Computed values

Sc(Me-amd)Cp2 adsorbed on Al/Sc-terminated Al3Sc(111) precovered with 6.9 H per nm², 2.03 nm² cell, Me-amd: N,N'-dimethylacetamidinate by r²SCAN+rVV10//rev-vdW-DF2 (remark: the same calculation in rev-vdW-DF2 missed its lab check on clean surfaces; the search may have missed a lower arrangement of the layer) → adsorption energy, with more negative values meaning stronger binding -0.93 eV, ΔΔE_ads vs. clean surface (positive = weaker binding) 0.36 eV
trisilylamine adsorbed on fluorinated rutile SnO2(110), with 4.7 terminal F and 4.7 bridging F per nm², non-dissociative adsorption, θ = 0.78 nm⁻² by rev-vdW-DF2//r²SCAN+rVV10 (remark: not checked against measurements; the gap nearly closes, so it's sensitive to the cell and method; depends on the slab's thickness; at best metastable, as a reacted form is lower in r2SCAN+rVV10) → E$_{ad}$ (negative values indicate attraction to the surface) -0.68 eV
RhCl(PF3)2 adsorbed on Rh(111) with an O precoverage of 10.2 nm⁻², cell cross-section 1.57 nm^2 by optB88-vdW//rev-vdW-DF2 (remark: the same calculation in rev-vdW-DF2 missed its lab check on clean surfaces) → adsorption energy, with more negative values meaning stronger binding -2.42 eV
trisilylamine adsorbed on bare wurtzite ZnO(10-10), coverage 0.75 per nm², intact by rev-vdW-DF2//r²SCAN+rVV10 (remark: not checked against measurements; at best metastable, as a reacted form is lower in r2SCAN+rVV10) → E$_{ad}$ (negative values indicate attraction to the surface) -1.06 eV
N$_2$ on the Si/Ti-terminated (0001) surface of Ti$_5$Si$_3$ by RPBE//rev-vdW-DF2 (remark: the same calculation in rev-vdW-DF2 missed its lab check; the program warned about an electronic state) → adsorption energy, with more negative values meaning stronger binding -1.49 eV, E$_{form}$ using NH$_3$ gas and H$_2$ gas as references 0.12 eV
SiF4 adsorbed on Ir(100) by optB88-vdW//rev-vdW-DF2 (remark: the same calculation in rev-vdW-DF2 missed its lab check) → adsorption energy, with more negative values meaning stronger binding -0.29 eV, E$_{form}$ (ref. HF(g), SiH$_4$(g), H$_2$(g)) -5.65 eV
CH$_3$ on Ru(10$\bar{1}$5) at an initial Cp coverage of 1.8 nm⁻², surface cell area 1.69 nm² by r²SCAN+rVV10//rev-vdW-DF2 (remark: the same calculation in rev-vdW-DF2 missed its lab check on clean surfaces) → adsorption energy, with more negative values meaning stronger binding -2.62 eV
Al(Me-amd)Cl2 adsorbed on Al-terminated NiAl(100), Me-amd: N,N'-dimethylacetamidinate by RPBE//rev-vdW-DF2 (remark: the same calculation in rev-vdW-DF2 missed its lab check) → adsorption energy, with more negative values meaning stronger binding -1.51 eV, ΔE$_f$ (vs. Al(s), CH$_4$(g), NH$_3$(g), HCl(g), H$_2$(g)) 0.50 eV